compound, system, theory, remark, result
alpha-quartz germanium(IV) oxide, nitrogen interstitial, HSE, this charge state isn't settled, "nearest-neighbour distance d_NN of N (neighbour: O), charge +3 1.18 Å; nearest-neighbour distance d_NN of N (neighbour: O), charge +2 1.12 Å; nearest-neighbour distance d_NN of N (neighbour: O), charge +1 1.17 Å; nearest-neighbour distance d_NN of N (neighbour: O), charge 0 1.26 Å; nearest-neighbour distance d_NN of N (neighbour: O), charge -1 1.42 Å"
otherwise hydrogen-terminated GaN(0001) surface with one substitutional aluminum atom on the nearest same-sublattice top-layer site not bonded to the reaction site, "reaction CH3* + H* → CH4(g) (recombinative desorption) at two neighbouring top atoms (Ga-CH3 and Ga-H), 3/4 ML H, 1.05 nm² supercell", transition-state theory on r2SCAN+rVV10, this method missed its lab check on barriers, log10 of k in 1/s for the activated step at a temperature of 700 °C 0.1; log10 of k in 1/s for the activated step at a temperature of 900 °C 2.3; log10 of k in 1/s for the activated step at a temperature of 1100 °C 3.9
an O dangling bond (backed by one Hf) near the interface of amorphous HfO2 on monolayer WSe2, "1.2 Å into the amorphous HfO2 from interface 1, total charge 0, reaction: O-H + H′2 → O-H′ + HH′", HISS, "one path at one site in one model; more than one step, with one saddle converged; not checked against measurements", forward reaction barrier 0.81 eV; energy of the transition state relative to the final state 0.81 eV
"ZrO2 in the tetragonal P42/nmc structure with Gd replacing 6.25% of the cations, charge-balanced by vacancies on 1.56% of the O sites", "ε_xx = ε_yy = -1% referred to the polar phase's (111) plane, this phase's own lowest-energy orientation, one SQS realization, Zr30Gd2O63", GGA-PBEsol, the same calculation in r2SCAN+rVV10 missed its lab check, "average low-frequency dielectric constant at constant strain 44.6; strain-clamped static relative permittivity normal to the film, c axis at about 55° to the normal 51.3; smallest principal value of ε_r^S (static) 22.9; intermediate principal static dielectric constant (strain-clamped) 45.1; largest principal static dielectric constant at fixed strain 65.7"
amorphous indium gallium zinc oxide with an atomic ratio of In:Ga:Zn = 1:3:6, "O atom (neighbours Ga at 1.89 Å (which has 3 O), Zn at 1.95 Å (4 O), Zn at 1.98 Å (3 O), Zn at 2.24 Å (5 O); 2.9 Å from the defect) at an O vacancy (charge +1; the missing O was bonded to 2 Ga and 2 Zn; nearest metals Ga at 1.8 Å, Zn at 2.2 Å, Zn at 2.4 Å, Ga at 3.0 Å and Zn at 3.1 Å)", LAK on r2SCAN geometries, not checked against measurements; a learned potential made the glass; it may ionize in a larger cell; this form is never the stable one in HSE06, ¹⁷O isotropic hyperfine coupling constant -87.0 MHz; principal ¹⁷O hyperfine coupling constant of smallest magnitude -75.0 MHz; oxygen-17 principal hyperfine parameter A of intermediate magnitude -75.0 MHz; ¹⁷O HFC tensor principal value of greatest magnitude -112 MHz
polar o-HfO2 with 12.5% of the cations replaced by Y and 3.12% of the O sites left vacant as compensation, "(111) film, ε_xx = ε_yy = 0%, single SQS cell (Hf28Y4O62)", GGA-PBEsol, not checked against measurements, a lattice parameter 5.231 Å; lattice parameter b 5.064 Å; lattice constant c 5.111 Å
amorphous HfO2 surface with an OH density of 6.7 nm⁻², "reaction O-H* + Hf(NEtMe)4 → O-Hf(NEtMe)3* + HNEtMe (Hf(NEtMe)4 = tetrakis(ethylmethylamido)hafnium) at a full inhibitor layer of acetylacetone (enol) (bound by Hacac + OH* → C5H7O2* + H2O; 3.3 per nm²), less one molecule per cell,, 1.19 nm² supercell, gas pressure 10 Pa", transition-state theory on HSE06-D3(BJ)//r2SCAN+rVV10, not checked against measurements; one patch of a glass that a learned potential made; with estimated vibrations, log10 of the backward rate constant (s⁻¹) at 250 °C 12.8; log10 of the reaction probability per impingement at T = 250 °C -21.2
adsorbate-free (111) surface of CoSi2 with Si/Co/Si as its top three atomic layers, "O atom (in C2CoNO3; bonded to C; one of 2 alike) of reacted Co(CO)3(NO) (split into C2CoNO3 (on Co and Si) and CO (on Co)), 0.91 nm⁻² coverage", RPBE ΔSCF on r2SCAN+rVV10 geometries, "its lab check passed, but had no case like this; other products may be lower", "O 1s binding energy (referenced to the Fermi level, calibrated to one measured line) 532.62 eV"
bare bixbyite In2O3(111), "reaction In(hfac)3* + 3 H* (on O) → In vacancy holding 3 H + In(hfac)3(g) at a top In atom (originally bonded to 5 O), 1.78 nm² cell", HSE06-D3(BJ)//r2SCAN+rVV10, not checked against measurements; a state may be metastable; crowded by its periodic images, desorption energy of the volatile etch product 3.48 eV
β-Si3N4(0001) with 6.0 NH2 and 6.0 NH per nm², "band of the N-H stretch of weakly hydrogen-bonded NH2 bonded to Si (one mode per cell) at the reacting site after the step N-HfCl3* + NH3 → N-HfCl2(NH2)* + HCl (earlier: HfCl4 binds at N-H and loses Cl as HCl), 1.5 nm² cell", r2SCAN+rVV10, not checked against measurements; the product may have lower forms, out-of-plane IR intensity per cell 9.2 km/mol
Ge–H oxidation reaction between the germanium model cluster Ge(GeH3)F2-H and H2O2 in water, "with 3 extra water molecules treated explicitly, 1 mol L⁻¹ etchant, oxidation via a multistep mechanism", ωB97M-V/C-PCM//B3LYP-D4, "this method missed its lab check; probably too high, as this functional overestimates saddles with a long O-O bond", Gibbs free energy change from the free reactants to the second transition state (H–O bond forms as the Ge–H and O–O bonds break) at 25 °C 135.8 kJ mol⁻¹
wurtzite Al0.67Sc0.33N(0001) capacitor with short-circuited Al(111) electrodes, "8 cation planes thick, ordered alloy with zigzag chains of the rarer cation, fcc Al strained to fit the film, abrupt single-domain model, with 1/3 N removed for each outermost cation at its top interface", TASK on r2SCAN+rVV10 geometries, not checked against measurements; an electrode reconstructed, change in mean electron barrier of both interfaces on polarization reversal (P_up − P_down) -0.30 eV